{"compound": "trigonal Ga5BAs6", "space_group": "P3m1", "system": "-3% biaxial strain in the (10-10) plane", "method": "SevenNet-l3i5 (machine-learned potential)", "energy relative to the unstrained cell [meV/atom]": 13.45, "mean in-plane stress, positive in tension [GPa]": -3.304}
{"compound": "VNbO4", "space_group": "Cmmm", "system": "+2.4% uniaxial strain along [100]", "method": "MACE-MPA-0 (machine-learned potential)", "energy relative to the unstrained cell [meV/atom]": 7.026, "uniaxial stress, positive in tension [GPa]": 8.047}
{"compound": "alpha-Si3N4", "space_group": "P31c", "system": "-2.4% biaxial strain in the (0001) plane", "method": "PBE", "remark": "doubtful", "energy relative to the unstrained cell [meV/atom]": 18.62}
{"compound": "Sn4AsF4Cl", "space_group": "Cm", "system": "+1% biaxial strain in the (010) plane", "method": "vdW-DF2", "energy relative to the unstrained cell [meV/atom]": 0.568, "mean in-plane stress, positive in tension [GPa]": 0.360}
{"compound": "InGaP2", "space_group": "Cm", "system": "+0.75% uniaxial strain along [100]", "method": "GFN1-xTB (tight binding)", "energy relative to the unstrained cell [meV/atom]": 0.365, "uniaxial stress, positive in tension [GPa]": 0.660}
{"compound": "rhombohedral ordered In0.6Ga0.4Sb", "space_group": "R3m", "system": "-1.5% biaxial strain in the (0001) plane", "method": "MACE-MPA-0 (machine-learned potential)", "energy relative to the unstrained cell [meV/atom]": 4.418, "mean in-plane stress, positive in tension [GPa]": -1.426}
{"compound": "monoclinic NaFeO2", "space_group": "C2/m", "system": "+2% uniaxial strain along [001], other dimensions held", "method": "PET-OMat-S (machine-learned potential)", "remark": "doubtful", "energy relative to the unstrained cell [meV/atom]": 2.322, "uniaxial stress, positive in tension [GPa]": 3.311}
{"compound": "monoclinic ordered Sn0.25Si0.25Ge0.5", "space_group": "Cm", "system": "-2% biaxial strain in the (100) plane", "method": "PBEsol", "energy relative to the unstrained cell [meV/atom]": 9.048, "mean in-plane stress, positive in tension [GPa]": -2.655}